{"formula": "gas-phase DEA pathway from CHF₂CN to the fragment anion CN⁻ and its neutral counterpart CHF₂", "case": "parent molecule: difluoroacetonitrile", "xc": "ωB97M-V//ωB97X-D3(BJ)", "remark": "not checked against measurements", "minimum energy thermochemically required for the reaction at 0 K [eV]": 0.88}
{"formula": "amorphous HfO₂ surface with an OH density of 6.7 nm⁻²", "case": "reaction Hf(NMe2)4 → HfC8H24N4(H)* (in which the surface's O-H bond parts, with what it took from the surface in brackets; Hf(NMe2)4 = tetrakis(dimethylamido)hafnium) at a full inhibitor layer of (dimethylamino)trimethylsilane (bound by SiMe3(NMe2) + H* → SiC3H9* + C2H7N; 2.5 per nm²), 1.19 nm² cell", "xc": "r2SCAN+rVV10", "remark": "one patch of a glass that a learned potential made", "N–H distance between the reacting atoms in the transition state [angstrom]": 1.34, "O–H distance between the reacting atoms in the transition state [angstrom]": 1.20}
{"formula": "the gas-phase abstraction Ru(chd)(CO)3 + H → Ru(cyclo[CH2CHCHCHCHCH])(CO)3 + H2", "case": "chd: 1,3-cyclohexadiene", "xc": "PBE0-D3(BJ)//ωB97X-D3(BJ)", "remark": "the same calculation in ωB97M-V missed its lab check on activation energies", "H(TS) − H(separated reactants) at 298 K on the doublet (S = 1/2) surface [kJ mol⁻¹]": -0.3}
{"formula": "amorphous In-Ga-Zn oxide (In:Ga:Zn = 1:1:2)", "case": "H atom (of a hydroxyl; nearest O at 0.970 and 2.46 Å; its O has Zn at 1.98 Å (which has 4 O), In at 2.19 Å (5 O), In at 2.53 Å (6 O)) at interstitial H (charge +1; as a hydroxyl; nearest metals Zn at 2.3 Å, In at 2.6 Å, In at 2.8 Å, Ga at 2.8 Å and Zn at 3.3 Å)", "xc": "LAK on r2SCAN geometries", "remark": "such values missed their lab check, which had only other elements; a learned potential made the glass", "²H quadrupolar coupling constant (C_Q) [MHz]": 0.291, "electric-field-gradient (EFG) asymmetry η": 0.03}
{"formula": "amorphous Ta₂O₅ surface with an OH density of 4.7 nm⁻²", "case": "reaction O-[C4H12NSi]* + Ru(EtCp)2 → O-Ru(EtCp)* + [C4H12NSi]EtCp (Ru(EtCp)2 = bis(ethylcyclopentadienyl)ruthenium) at a full inhibitor layer of bis(dimethylamino)dimethylsilane (bound by SiMe2(NMe2)2 + H* → SiC4H12N* + C2H7N; 3.1 per nm²), 1.27 nm² cell, gas at 10 Pa", "xc": "transition-state theory on HSE06-D3(BJ)//r2SCAN+rVV10", "remark": "not checked against measurements; from a constrained structure, not a true saddle; one patch of a glass that a learned potential made; the slab has a lower form; with estimated vibrations", "Arrhenius parameter Ea for the rate constant from the adsorbed state at 250 °C [eV]": 6.09, "log10(k/s⁻¹) from the adsorbed state at 250 °C": -46.6, "decadic logarithm of the reaction probability per incident molecule at 250 °C": -59.6}
{"formula": "amorphous phase of In-Ga-Zn-O with 10:1:1 cation stoichiometry", "case": "In atom (bonded to 6 O; 3.96 Å from the defect) at interstitial H (charge +1; as a hydroxyl; nearest metals Zn at 2.2 Å, In at 2.6 Å, In at 2.7 Å, In at 2.8 Å and In at 2.9 Å)", "xc": "HSE06 on r2SCAN geometries", "remark": "such values missed their lab check, which had only other elements; a learned potential made the glass", "¹¹⁵In NQCC (C_Q) [MHz]": 82}
{"formula": "gas-phase oxidative addition RhCp(CO) + CH3CH2I → Rh(C2H5)CpI(CO)", "xc": "r2SCAN-D4//ωB97X-D3(BJ)", "remark": "the same calculation in ωB97M-V missed its lab check on activation energies; backside and radical paths weren't searched", "activation enthalpy at 298 K relative to the separated reactants on the singlet surface [kJ mol⁻¹]": -47.6}
{"formula": "gaseous AsH2(NMe2)", "case": "name: (dimethylamino)arsine", "xc": "binary-encounter-Bethe (BEB) theory on Hartree-Fock orbitals with an ωB97M-V threshold", "remark": "not checked against measurements", "total electron-impact ionization cross section at 10 eV [Å²]": 0.248, "total electron-impact ionization cross section at 12 eV [Å²]": 0.943, "total electron-impact ionization cross section at 15 eV [Å²]": 2.19, "total electron-impact ionization cross section at 20 eV [Å²]": 4.90, "total electron-impact ionization cross section at 30 eV [Å²]": 8.82, "total electron-impact ionization cross section at 50 eV [Å²]": 11.9}
{"formula": "a Si dangling bond (backed by three O) with added F near the interface of SiO2 on Si(001) (model 4)", "case": "3.3 Å into the amorphous SiO2 from interface 1", "xc": "hybrid DFT (HSE06)", "remark": "one site in one model", "net magnetic moment (spin only) in charge state 0 [μ_B]": 0.00, "shortest bond length of the F atom, to Si, charge state 0 [angstrom]": 1.574, "IAO charge on the fluorine atom (q = 0) [e]": -0.54}
{"formula": "amorphous In-Zn oxide (In:Zn = 5:1)", "case": "In atom (bonded to 6 O at 2.07 to 2.34 Å), defect-free, quenched sample 1", "xc": "HSE06 on r2SCAN geometries", "remark": "such values missed their lab check, which had only other elements; a learned potential made the glass", "¹¹⁵In NQCC (C_Q) [MHz]": 246}
{"formula": "anatase polymorph of TiO₂ with 2 Sc and 2 Ta incorporated substitutionally at Ti sites for every 8 formula units", "case": "lowest arrangement found, stress-free, space group P-1, the ideal anatase cell's axes a ≤ b, single domain at 0 K and fixed strain", "xc": "DFT-LDA", "remark": "the same calculation in r2SCAN+rVV10 missed its lab check", "smallest principal static dielectric constant εs,min": 17.7, "intermediate principal component of the diagonalized static dielectric tensor": 47.3, "max. principal static k-value": 87.7}
{"formula": "diamond-cubic germanium", "case": "defect pair of a vacancy and a H interstitial defect, at the measured lattice, charge -3, C3v symmetry, local vibrational mode: the highest of 2, mainly a stretch of Ge-H", "xc": "hybrid DFT (HSE06)", "remark": "the cell may be too small", "harmonic frequency calculated in the 64-atom host supercell with one k-point [cm^-1]": 1980}
{"formula": "reaction Ru(cymene)(chd)(g) + 2 CH3CH(CH3)OH(g) → Ru(s) + C6H6(g) + 2 CH3C(CH3)O(g) + 5 C2H4(g)", "case": "chd: 1,3-cyclohexadiene, cymene: p-cymene", "xc": "optB88-vdW//rev-vdW-DF2", "remark": "this method missed its lab check, putting depositions too far uphill", "electronic reaction energy ΔEr [eV]": 3.41, "Gibbs reaction energy at 200 °C, all gases at 1 bar each [eV]": -1.26, "Gibbs reaction energy at 300 °C, all gases at 1 bar each [eV]": -2.13, "Gibbs reaction energy at 400 °C, all gases at 1 bar each [eV]": -2.98}
{"formula": "elementary step AlH₃I* + TiI₃* → TiHI₃* + AlH₂I* on the Al-terminated (110) surface of γ-TiAl", "xc": "r2SCAN+rVV10//rev-vdW-DF2", "remark": "the same calculation in rev-vdW-DF2 missed its lab check; a bond is so stretched that an adsorbate may be little more than its pieces; the saddle is only one stage's, and another may be higher; DFT didn't follow the whole path; the slab's lower magnetic state isn't used", "reaction barrier referenced to the separately adsorbed reactants [eV]": 0.23}
{"formula": "wurtzite GaN with La on 33.3% of the cation sites", "case": "(0001) film at +3% biaxial strain, one quasi-random Ga32La16N48 cell", "xc": "DFT (r2SCAN)", "remark": "not checked against measurements", "unit-cell edge length a [angstrom]": 3.548, "c-axis lattice parameter [angstrom]": 5.372}
{"formula": "fluorinated wurtzite ZnO (10-10) surface with an F coverage of 11.9 nm⁻²", "case": "reaction Zn* + 2 F* + 2 THF(g) → Zn vacancy + ZnF2(THF)2(g) at a top Zn atom (originally bonded to 4 F and 1 O), 1.34 nm² cell", "xc": "ωB97M-V//r2SCAN+rVV10", "remark": "not checked against measurements; the surface is metastable, as it has a lower form", "energy of the overall reaction per atom removed [eV]": 1.02}
{"formula": "amorphous In₂O₃ (a-In₂O₃)", "case": "O atom (bonded to 4 In; 3.02 Å from the defect) at interstitial H (charge -1; as H on metal; nearest metals In at 1.9 Å, In at 2.0 Å, In at 2.8 Å, In at 2.8 Å and In at 3.3 Å)", "xc": "HSE06 on r2SCAN geometries", "remark": "such values missed their lab check; a learned potential made the glass; usually not the lowest form at this charge", "C_Q (e²qQ/h) of ¹⁷O [MHz]": 2.38}
{"formula": "amorphous InGaZnO₄ with a low mass density of 5.53 g cm⁻³", "case": "O atom (bonded to 1 In, 2 Ga and 2 Zn; to 2 Ga and 3 Zn without the defect; 3.49 Å from the defect) at interstitial H (charge -1; as H on metal; nearest metals Zn at 1.6 Å, Ga at 2.0 Å, Zn at 3.0 Å, Zn at 3.1 Å and In at 3.2 Å)", "xc": "DFT (r2SCAN)", "remark": "such values missed their lab check; a learned potential made the glass; usually not the lowest form at this charge", "C_Q (e²qQ/h) of ¹⁷O [MHz]": 1.31, "electric-field-gradient (EFG) asymmetry η": 0.72}
{"formula": "gallium oxide", "sg": "C2/m", "case": "β-gallia-type structure, axes b < c < a, β = 104°, in tension along [101], other stresses relaxed", "xc": "DFT (r2SCAN)", "remark": "not checked against measurements", "engineering tensile strain at peak stress [%]": 10.9}
{"formula": "dissociative electron attachment to gas-phase AlH₂F yielding F⁻ and AlH₂", "xc": "r2SCAN-D4//ωB97X-D3(BJ)", "remark": "not checked against measurements", "minimum energy thermochemically required for the reaction at 0 K [eV]": 3.36}
{"formula": "molybdenum phosphide", "sg": "P-6m2", "case": "free-standing [10-10] nanowire (d = 1.2 nm), 44 atoms per repeat, as Mo22P22, 300 K, current along the wire", "xc": "PBEsol on rescaled r2SCAN geometries", "remark": "not checked against measurements; functionals differ widely on its moments; the k-mesh may miscount a channel", "ballistic conductance at E − EF = -0.2 eV [G₀]": 4.38, "ballistic conductance at E − EF = -0.1 eV [G₀]": 3.98, "ballistic conductance at E − EF = +0.1 eV [G₀]": 3.32, "ballistic conductance at E − EF = +0.2 eV [G₀]": 3.11}
{"formula": "amorphous MoO₃ slab with a surface OH density of 4.1 per nm², modeling the native oxide on molybdenum", "case": "full inhibitor layer of acetic acid (bound by AcOH + OH* → C2H3O2* + H2O), 1.46 nm² cell, 4.1 molecules per nm²", "xc": "r2SCAN+rVV10", "remark": "this method missed its lab check on layers' densities and losses; one patch of a glass that a learned potential made; the full layer is unfavourable at 200 °C and 100 Pa", "average energy change of the reaction per molecule [eV]": 0.13, "ΔE for re-adding the most weakly bound molecule to the layer [eV]": 0.46}
{"formula": "gaseous ZrCl4", "case": "10 Pa in 100 Pa of N2", "xc": "unimolecular rate theory on CCSD(T)//PBE0-D3(BJ)", "remark": "the same calculation in ωB97M-V missed its lab check on main-group rates", "log10 of the upper limit to the total single-step unimolecular decomposition rate in s⁻¹ at 100 °C": -48.4, "log10 of the upper limit to the total single-step unimolecular decomposition rate in s⁻¹ at 200 °C": -34.6, "log10 of the upper limit to the total single-step unimolecular decomposition rate in s⁻¹ at 300 °C": -25.7, "log10 of the upper limit to the total single-step unimolecular decomposition rate in s⁻¹ at 400 °C": -19.7}
{"formula": "In-Zn-O in the amorphous phase (In:Zn at. ratio 1:5)", "case": "Zn atom (bonded to 4 O; 3.39 Å from the defect) at interstitial H (charge -1; as a hydroxyl; nearest metals In at 2.3 Å, Zn at 2.4 Å, Zn at 2.5 Å, Zn at 2.5 Å and Zn at 2.6 Å)", "xc": "DFT (r2SCAN)", "remark": "such values missed their lab check; a learned potential made the glass; metals trap two of the electrons, and in HSE06 such forms are almost never as stable as charge +1; the sign means little, as η is near 1", "C_Q(⁶⁷Zn) [MHz]": 24.1, "electric-field-gradient (EFG) asymmetry η": 0.96}
{"formula": "Al_Ti defect at a depth of 1.3 Å in Si-terminated C49-TiSi₂(021)", "case": "axes a < c < b, Al relaxes off the site", "xc": "rev-vdW-DF2", "remark": "the real surface would probably be partly covered by its own adatoms", "Al height above the topmost atoms of the clean surface [angstrom]": -0.20, "Al off-centering distance [angstrom]": 1.11, "distance between Al and the closest Si atom [angstrom]": 2.54, "distance between Al and the closest Ti atom [angstrom]": 3.10, "net Bader charge of Al [e]": 1.30, "largest atomic displacement in the host lattice [angstrom]": 0.33}
{"formula": "Ta₂Se₈I", "sg": "I422", "case": "r2SCAN structure", "xc": "r2SCAN + Boltzmann transport with a constant mean free path", "remark": "not checked against measurements; without dispersion, so weakly bound layers or chains may lie too far apart", "transverse orbital magnetoresistance Δρ/ρ at Bλ = 100 T nm (averaged over three axes) [%]": 4.7, "transverse orbital magnetoresistance Δρ/ρ at Bλ = 1000 T nm (averaged over three axes) [%]": 54, "orbital Δρ∥/ρ0 averaged over three axes at Bℓ = 100 T·nm [%]": 4.4, "orbital Δρ∥/ρ0 averaged over three axes at Bℓ = 1000 T·nm [%]": 62}
{"formula": "wurtzite aluminum nitride", "case": "defect pair of a H interstitial defect and a H interstitial defect, charge 0, atom: Al with 1 H at 1.85 Å and 4 N at 1.88 to 1.93 Å, 1.8 Å from the defect", "xc": "r2SCAN ΔSCF", "remark": "such values missed their lab check, which had only other elements", "Al 2p core-level shift (CLS) referenced to the ideal bulk crystal [eV]": 0.19, "initial-state term of ΔEB(Al 2p) (defective minus perfect crystal) [eV]": 0.24, "screening contribution to the Al 2p binding-energy shift with respect to the pristine crystal [eV]": -0.05}
{"formula": "a-Si₃N₄ with an areal density of 4.3 per nm² for NH₂ and 4.3 per nm² for NH", "case": "reaction NH2* + PhCOOH → C7H5O2* + NH3 (PhCOOH = benzoic acid), 1.16 nm² cell", "xc": "r2SCAN+rVV10", "remark": "this method missed its lab check on barriers; its edge-sharing tetrahedra may be unusually reactive; one patch of a glass that a learned potential made; the slab has a lower form", "barrier height measured from the adsorbed state [eV]": 0.90, "ETS − E(separated reactants) [eV]": -0.27}
{"formula": "a Si dangling bond (backed by two C and one N) near the interface of nitrided SiO2 on 4H-SiC(11-20)", "case": "0.6 Å into the 4H-SiC from interface 2, total charge 0, reaction: Si-H + HF → Si-F + H2", "xc": "RPBE", "remark": "one path at one site in one model; not checked against measurements", "ΔEIS relative to a lone neutral passivated DB and HF gas [eV]": 1.31, "ΔETS relative to a lone neutral passivated DB and HF gas [eV]": 2.43, "product-state energy referenced to the isolated neutral passivated defect and gaseous HF [eV]": 0.55, "ΔE_rxn (separated reactants → separated products) [eV]": -1.04}
{"formula": "SiMeCl3 adsorbed on Ir(111), with a quarter layer of O in fcc hollows (2×2)", "case": "coverage 0.98 per nm², intact", "xc": "rev-vdW-DF2", "remark": "not checked against measurements; at best metastable, as a reacted form is lower in r2SCAN+rVV10", "E_slab+ads − E_slab − E_ads,free [eV]": -0.59}
{"formula": "2H-molybdenum disulfide", "sg": "P6₃/mmc", "case": "substitutional Sn on the S site", "xc": "r2SCAN+rVV10 with HSE06 band edges", "remark": "such peaks were too low in GaN", "emission peak energy for radiative electron capture in charge state 0 [eV]": 0.66}
{"formula": "H-covered Si0.5Ge0.5(001)-2×1, strained to the lattice of Si (−2.0%)", "case": "reaction Ge2H6(g) + H* → GeH3* + GeH4(g) (exchange with a surface group; the molecule's Ge atom gives one of its own H atoms to the leaving group, and takes the surface's) at a surface Si atom, 2.36 nm² cell", "xc": "r2SCAN+rVV10", "remark": "one random arrangement of the alloy", "length of the newly formed Ge-Si bond in the product [angstrom]": 2.37, "length of the newly formed Ge-H bond in the product [angstrom]": 1.53}